Computed values

## GaAuFr in #64
DFT-r2SCAN results
mean Fr Bader volume: 47.2 Å^3
mean Au Bader volume: 38.1 Å^3
mean Ga Bader volume: 24.2 Å^3

## SnInAg$_{2}$ in #123
DFT-r2SCAN results
mean Ag Bader volume: 20.0 Å^3
mean In Bader volume: 20.9 Å^3
mean Sn Bader volume: 23.4 Å^3

## Ir$_{3}$Rh$_{3}$Zr$_{2}$ in #47
DFT-r2SCAN results
mean Zr Bader volume: 11.3 Å^3
mean Rh Bader volume: 15.6 Å^3
mean Ir Bader volume: 17.7 Å^3

## Ce$_{2}$SrPN$_{5}$ in #140
DFT-r2SCAN results
mean Sr Bader volume: 15.7 Å^3
mean Ce Bader volume: 15.9 Å^3
mean P Bader volume: 3.8 Å^3
mean N Bader volume: 13.8 Å^3